With r2SCAN+rVV10, we obtain for PtSe2Cl2 (space group C2/m) an electrons per atom (filled shells, Pt 5d) of 8.3, a band centre from the valence band top (filled shells, Pt 5d) of -4.04 eV, an electrons per atom (filled shells, Se 4p) of 4.0, a band centre from the valence band top (filled shells, Se 4p) of -3.72 eV, an electrons per atom (filled shells, Cl 3p) of 5.4 and a band centre from the valence band top (filled shells, Cl 3p) of -2.51 eV.
With r2SCAN, we obtain for rhombohedral Al$_{9}$Ni$_{3}$Gd (space group R32) an electrons per atom (filled shells, Al 3p) of 2.2 and a band centre from the Fermi level (filled shells, Al 3p) of -3.53 eV.
With r2SCAN, we obtain for orthorhombic SnY$_{2}$Ge$_{2}$ (space group Cmmm) an electrons per atom (filled shells, Ge 4s) of 1.3, a band centre from the Fermi level (filled shells, Ge 4s) of -9.10 eV, an electrons per atom (filled shells, Ge 4p) of 2.9 and a band centre from the Fermi level (filled shells, Ge 4p) of -3.53 eV.
Calculations on LuCo(CO3)2 (space group R-3) with r2SCAN+U yield an electrons per atom (filled shells, C 2p) of 1.4, a band centre from the valence band top (filled shells, C 2p) of -9.73 eV, an electrons per atom (filled shells, O 2p) of 4.6 and a band centre from the valence band top (filled shells, O 2p) of -6.80 eV.
Calculations on triclinic C$_{12}$H$_{25}$NO$_{5}$ (space group P1) with r2SCAN+rVV10 yield an electrons per atom (filled shells, N 2p) of 3.9 and a band centre from the valence band top (filled shells, N 2p) of -6.75 eV.
With r2SCAN, we obtain for HfTi2PdN (space group P4/mmm) an electrons per atom (filled shells, N 2p) of 4.1 and a band centre from the Fermi level (filled shells, N 2p) of -5.53 eV.
With r2SCAN+rVV10, we obtain for triclinic C$_{4}$H$_{15}$N$_{9}$O$_{12}$ (space group P$\bar{1}$) an electrons per atom (filled shells, N 2p) of 2.8 and a band centre from the valence band top (filled shells, N 2p) of -7.26 eV.
With r2SCAN, we obtain for cubic Sn$_{2}$Ti$_{6}$N (space group Fm$\bar{3}$m) an electrons per atom (filled shells, Ti 3d) of 2.9, a band centre from the Fermi level (filled shells, Ti 3d) of -1.64 eV, an electrons per atom (filled shells, Sn 5s) of 1.3, a band centre from the Fermi level (filled shells, Sn 5s) of -8.66 eV, an electrons per atom (filled shells, Sn 5p) of 3.3 and a band centre from the Fermi level (filled shells, Sn 5p) of -3.34 eV.
With r2SCAN, we obtain for orthorhombic Zn$_{3}$Ti$_{3}$Hf$_{2}$ (space group Pmmm) an electrons per atom (filled shells, Hf 5d) of 3.6, a band centre from the Fermi level (filled shells, Hf 5d) of -1.72 eV, an electrons per atom (filled shells, Ti 3d) of 3.0, a band centre from the Fermi level (filled shells, Ti 3d) of -1.18 eV, an electrons per atom (filled shells, Zn 3d) of 9.9 and a band centre from the Fermi level (filled shells, Zn 3d) of -7.16 eV.
Calculations on Hf2ZrAu (space group P4/mmm) with r2SCAN yield an electrons per atom (filled shells, Hf 5d) of 3.0, a band centre from the Fermi level (filled shells, Hf 5d) of -1.85 eV, an electrons per atom (filled shells, Zr 4d) of 3.2, a band centre from the Fermi level (filled shells, Zr 4d) of -1.48 eV, an electrons per atom (filled shells, Au 5d) of 9.5 and a band centre from the Fermi level (filled shells, Au 5d) of -5.47 eV.
Calculations on YNiSn (space group P-62m) with r2SCAN yield an electrons per atom (filled shells, Sn 5p) of 3.0 and a band centre from the Fermi level (filled shells, Sn 5p) of -2.91 eV.
With r2SCAN, we obtain for W2NiIr (space group Pmm2) an electrons per atom (filled shells, W 5d) of 5.0, a band centre from the Fermi level (filled shells, W 5d) of -2.95 eV, an electrons per atom (filled shells, Ni 3d) of 8.8, a band centre from the Fermi level (filled shells, Ni 3d) of -2.17 eV, an electrons per atom (filled shells, Ir 5d) of 7.8 and a band centre from the Fermi level (filled shells, Ir 5d) of -3.86 eV.
With r2SCAN, we obtain for Mn2Pd6Cu (space group Fmmm) an electrons per atom (filled shells, Mn 3d) of 5.4, a band centre from the Fermi level (filled shells, Mn 3d) of -3.03 eV, an electrons per atom (filled shells, Pd 4d) of 9.4, a band centre from the Fermi level (filled shells, Pd 4d) of -2.65 eV, an electrons per atom (filled shells, Cu 3d) of 9.8 and a band centre from the Fermi level (filled shells, Cu 3d) of -2.33 eV.
With r2SCAN, we obtain for ThCr2Si2-type Rh$_{2}$BaAs$_{2}$ an electrons per atom (filled shells, Ba 5p) of 6.0, a band centre from the Fermi level (filled shells, Ba 5p) of -14.26 eV, an electrons per atom (filled shells, Rh 4d) of 8.3, a band centre from the Fermi level (filled shells, Rh 4d) of -3.35 eV, an electrons per atom (filled shells, As 4s) of 1.7 and a band centre from the Fermi level (filled shells, As 4s) of -11.94 eV.
With r2SCAN+rVV10, we obtain for monoclinic Sr$_{5}$As$_{2}$ (space group C2/c) an electrons per atom (filled shells, As 4s) of 1.8, a band centre from the Fermi level (filled shells, As 4s) of -10.64 eV, an electrons per atom (filled shells, As 4p) of 4.9 and a band centre from the Fermi level (filled shells, As 4p) of -2.64 eV.
Calculations on orthorhombic VCdTlF$_{6}$ (space group Imma) with r2SCAN+U yield an electrons per atom (filled shells, V 3d) of 2.9, a band centre from the valence band top (filled shells, V 3d) of -2.42 eV, an electrons per atom (filled shells, F 2p) of 5.7 and a band centre from the valence band top (filled shells, F 2p) of -4.75 eV.
With r2SCAN+rVV10, we obtain for monoclinic RhPd$_{2}$Te$_{6}$ (space group C2/m) an electrons per atom (filled shells, Pd 4d) of 9.1, a band centre from the Fermi level (filled shells, Pd 4d) of -3.97 eV, an electrons per atom (filled shells, Rh 4d) of 8.3, a band centre from the Fermi level (filled shells, Rh 4d) of -2.75 eV, an electrons per atom (filled shells, Te 5s) of 1.9 and a band centre from the Fermi level (filled shells, Te 5s) of -11.59 eV.
With r2SCAN, we obtain for orthorhombic BiGaMg$_{6}$ (space group Amm2) an electrons per atom (filled shells, Ga 4s) of 1.8, a band centre from the Fermi level (filled shells, Ga 4s) of -5.85 eV, an electrons per atom (filled shells, Ga 4p) of 3.1, a band centre from the Fermi level (filled shells, Ga 4p) of -2.81 eV, an electrons per atom (filled shells, Bi 6s) of 1.9 and a band centre from the Fermi level (filled shells, Bi 6s) of -11.46 eV.
Calculations on triclinic Au$_{2}$Pd$_{4}$Nb (space group P1) with r2SCAN yield an electrons per atom (filled shells, Nb 4d) of 4.0, a band centre from the Fermi level (filled shells, Nb 4d) of -3.15 eV, an electrons per atom (filled shells, Pd 4d) of 9.3, a band centre from the Fermi level (filled shells, Pd 4d) of -2.93 eV, an electrons per atom (filled shells, Au 5d) of 9.6 and a band centre from the Fermi level (filled shells, Au 5d) of -4.78 eV.
Calculations on rhombohedral Au$_{4}$AgMg$_{2}$Y (space group R$\bar{3}$m) with r2SCAN yield an electrons per atom (filled shells, Y 4d) of 2.2, a band centre from the Fermi level (filled shells, Y 4d) of -2.74 eV, an electrons per atom (filled shells, Ag 4d) of 9.9, a band centre from the Fermi level (filled shells, Ag 4d) of -4.80 eV, an electrons per atom (filled shells, Au 5d) of 9.7 and a band centre from the Fermi level (filled shells, Au 5d) of -4.86 eV.
With r2SCAN, we obtain for orthorhombic VMg$_{2}$LaN$_{4}$ (space group Pmn2$_{1}$) an electrons per atom (filled shells, La 5d) of 1.5, a band centre from the valence band top (filled shells, La 5d) of -2.29 eV, an electrons per atom (filled shells, La 4f) of 0.2, a band centre from the valence band top (filled shells, La 4f) of -1.47 eV, an electrons per atom (filled shells, V 3d) of 3.1 and a band centre from the valence band top (filled shells, V 3d) of -2.64 eV.
With r2SCAN+rVV10, we obtain for Ba2USbSe6 (space group P21/c) an electrons per atom (filled shells, Ba 5p) of 6.0, a band centre from the valence band top (filled shells, Ba 5p) of -12.75 eV, an electrons per atom (filled shells, U 6d) of 2.7, an electrons per atom (filled shells, U 5f) of 2.9, a band centre from the valence band top (filled shells, U 5f) of -1.05 eV and an electrons per atom (filled shells, Sb 5s) of 1.9.
With r2SCAN+rVV10, we obtain for rhombohedral MnGeSe$_{3}$ (space group R$\bar{3}$) an electrons per atom (filled shells, Mn 3d) of 5.3, a band centre from the Fermi level (filled shells, Mn 3d) of -3.46 eV, an electrons per atom (filled shells, Ge 4s) of 1.3, a band centre from the Fermi level (filled shells, Ge 4s) of -9.77 eV, an electrons per atom (filled shells, Ge 4p) of 2.4 and an electrons per atom (filled shells, Se 4p) of 4.5.
Calculations on rhombohedral Ni$_{9}$ZrLa$_{2}$ (space group R$\bar{3}$m) with r2SCAN yield an electrons per atom (filled shells, Ni 3d) of 8.8 and a band centre from the Fermi level (filled shells, Ni 3d) of -1.93 eV.
Calculations on Pd2PtSn4 (space group R-3m) with r2SCAN yield an electrons per atom (filled shells, Sn 5p) of 2.5 and a band centre from the Fermi level (filled shells, Sn 5p) of -3.55 eV.
With r2SCAN+rVV10, we obtain for monoclinic TiTlCsTe$_{3}$ (space group C2/c) an electrons per atom (filled shells, Cs 5p) of 6.0, a band centre from the valence band top (filled shells, Cs 5p) of -8.79 eV, an electrons per atom (filled shells, Tl 6s) of 1.9, a band centre from the valence band top (filled shells, Tl 6s) of -5.08 eV, an electrons per atom (filled shells, Tl 6p) of 1.2 and an electrons per atom (filled shells, Ti 3d) of 2.7.
Calculations on tetragonal Zn$_{12}$CuPd$_{3}$ (space group P4/mmm) with r2SCAN yield an electrons per atom (filled shells, Pd 4d) of 9.6, a band centre from the Fermi level (filled shells, Pd 4d) of -3.60 eV, an electrons per atom (filled shells, Cu 3d) of 9.8, a band centre from the Fermi level (filled shells, Cu 3d) of -3.50 eV, an electrons per atom (filled shells, Zn 3d) of 10 and a band centre from the Fermi level (filled shells, Zn 3d) of -7.84 eV.
With r2SCAN, we obtain for rhombohedral Fe$_{9}$V$_{2}$La (space group R$\bar{3}$m) an electrons per atom (filled shells, La 5d) of 2.8, a band centre from the Fermi level (filled shells, La 5d) of -2.73 eV, an electrons per atom (filled shells, La 4f) of 0.3, a band centre from the Fermi level (filled shells, La 4f) of -1.71 eV, an electrons per atom (filled shells, V 3d) of 3.8 and a band centre from the Fermi level (filled shells, V 3d) of -1.93 eV.
With r2SCAN, we obtain for tetragonal TaRuZnO$_{6}$ (space group P4$_{2}$nm) an electrons per atom (filled shells, Zn 3d) of 9.9, a band centre from the valence band top (filled shells, Zn 3d) of -4.68 eV, an electrons per atom (filled shells, Ru 4d) of 5.5, a band centre from the valence band top (filled shells, Ru 4d) of -4.23 eV, an electrons per atom (filled shells, Ta 5d) of 2.3 and a band centre from the valence band top (filled shells, Ta 5d) of -4.40 eV.
With r2SCAN, we obtain for orthorhombic Ga$_{3}$Pd$_{2}$Sr (space group Cmcm) an electrons per atom (filled shells, Pd 4d) of 9.3, a band centre from the Fermi level (filled shells, Pd 4d) of -3.63 eV, an electrons per atom (filled shells, Ga 4s) of 1.2, a band centre from the Fermi level (filled shells, Ga 4s) of -6.72 eV, an electrons per atom (filled shells, Ga 4p) of 2.3 and a band centre from the Fermi level (filled shells, Ga 4p) of -3.13 eV.
With r2SCAN+rVV10, we obtain for C7H11MnN5O7 (space group P-1) an electrons per atom (filled shells, N 2p) of 3.5, a band centre from the valence band top (filled shells, N 2p) of -5.60 eV, an electrons per atom (filled shells, H 1s) of 0.4 and a band centre from the valence band top (filled shells, H 1s) of -8.29 eV.
Calculations on tetragonal Al$_{2}$Cu$_{2}$IrNiTi$_{2}$ (space group P$\bar{4}$m2) with r2SCAN yield an electrons per atom (filled shells, Cu 3d) of 9.7, a band centre from the Fermi level (filled shells, Cu 3d) of -3.62 eV, an electrons per atom (filled shells, Al 3p) of 2.7 and a band centre from the Fermi level (filled shells, Al 3p) of -3.61 eV.